DFT results

Task: estimate the HSE06 result for a (010)-oriented slab of IrRhAl4 (~7 Å thick, indexed on the ordered crystal's axes, outermost Al replaced by Co).
Answer: work function 4.4 eV

Task: estimate the r2SCAN result for SrMg4Ga2(100) surface in Cmmm (slab thickness = 6.8 Å).
Answer: work function 3.6 eV

Task: estimate the SG4 result for a freestanding sheet of HfNb2Se6 in C2/m (2 layers thick).
Answer: work function 5.1 eV

Q: What does r2SCAN+SOC give for BaMgAuAg(11-20) surface in R3m (slab thickness = 7.1 Å)?
A: The work function is 3.0 eV.

Q: What does HSE06 give for TiAgIn(100) surface in C2/m (slab thickness = 14.3 Å)?
A: The work function is 4.1 eV.

Q: What does r2SCAN give for TaW4Mo4(100) surface in I4/mmm (slab thickness = 4.7 Å)?
A: The work function is 3.9 eV.

Task: estimate the HSE06 result for Ta5W4Cu(101) surface in P4/mmm (slab thickness = 12.6 Å).
Answer: work function 3.9 eV

Q: What does PBEsol give for Fe3Pt2Ni5(110) surface in P4/mmm (slab thickness = 7.3 Å)?
A: The work function is 5.0 eV.

Task: estimate the PBEsol result for ScZnIn(11-20) surface in P63mc (slab thickness = 8.9 Å).
Answer: work function 4.4 eV

Task: estimate the HSE06 result for a (101)-oriented slab of Ta5W4Zn (around 13 Å thick, {510} surface in the parent cubic setting, substitutional Nb on the outermost Ta sites).
Answer: work function 3.9 eV

Task: estimate the optPBE-vdW result for ZrW2MoN2(110) surface in P4mm (slab thickness = 8.5 Å).
Answer: work function 4.1 eV

Task: estimate the r2SCAN result for a (10-10)-oriented slab of Sc3Ga (around 11 angstroms thick, outermost scandium swapped out for magnesium).
Answer: work function 3.4 eV

Task: estimate the PBEsol result for CsCl-type CaHg(110) surface (slab thickness = 15.8 Å).
Answer: work function 3.2 eV

Q: What does BEEF-vdW give for V2MoAu(100) surface in P4/nmm (slab thickness = 9.2 Å)?
A: The work function is 4.2 eV.

Task: estimate the r2SCAN+D3(BJ) result for full-Heusler TiPd2Sn(110) surface (slab thickness = 9.0 Å).
Answer: work function 4.4 eV

Task: estimate the r2SCAN result for the (100) face of molybdenum diphosphide (MoP2) in Cmc21 (slab thickness = 4.7 Å).
Answer: work function 4.4 eV

Q: What does PBEsol give for v_Se^× in a sheet of vanadium diselenide (VSe2) (cell size N_atoms = 36)?
A: The work function is 5.3 eV.

Q: What does vdW-DF3-opt1 give for Sc5Ir4In(110) surface in P4/mmm (slab thickness = 8.8 Å)?
A: The work function is 4.1 eV.

Task: estimate the r2SCAN result for Hf5PtZn4(101) surface in P4/mmm (slab thickness = 6.5 Å).
Answer: work function 4.1 eV

Task: estimate the r2SCAN result for the (010) surface of IrCo5Al6 in Cmmm (18.2 Å film).
Answer: work function 4.9 eV

Q: What does PBEsol give for ZrTiN2(10-10) surface in P-3m1 (slab thickness = 9.0 Å)?
A: The work function is 3.8 eV.

Task: estimate the r2SCAN result for the (001) surface of Ni2Cu in C2/c (10.1 Å film) (remark: doubtful).
Answer: work function 4.9 eV

Task: estimate the PBEsol result for Hf4NiSi(101) surface in P4/mcc (slab thickness = 6.0 Å).
Answer: work function 3.7 eV

Q: What does PBEsol give for TaNiCu(11-20) surface in P-6m2 (slab thickness = 10.3 Å)?
A: The work function is 4.9 eV.